Computed values

Calculations on a (001) slab of stannite CdAg$_2$GeSe$_4$ with r2SCAN+rVV10 yield a VBM depth below vacuum of 5.27 eV.